PET-OMAD-S (machine-learned potential) predicts that trigonal RbK₅As₂ (space group P3m1, no. 156) has a volume of 37.3 Å³/atom.

PET-OMAD-S (machine-learned potential) predicts that Sr5Ga2 (space group C2/c) has a volume of 38.7 Å³/atom.

PET-OMAD-S (machine-learned potential) gives La4Pt4MgIn (space group P4/m) a volume of 24.1 Å³/atom.

DFT-PBEsol predicts that orthorhombic CaPb₂ (space group Pnma, no. 62) has a volume of 29.8 Å³/atom.

PET-OMat-S (machine-learned potential) predicts that cubic Cs₂InCrI₆ (space group Fm3̄m, no. 225) (remark: not the ground state) has a volume of 44.9 Å³/atom.

DFT-r2SCAN gives monoclinic Ge₆SiC (space group Cm, no. 8) a volume of 19.2 Å³/atom.

DFT-r2SCAN predicts that tetragonal Rh₃CoAl₄ (space group P4/mmm, no. 123) has a volume of 12.8 Å³/atom.

PET-OMat-S (machine-learned potential) predicts that Zr2Ag2InSn3 (space group Fmmm) has a volume of 21.6 Å³/atom.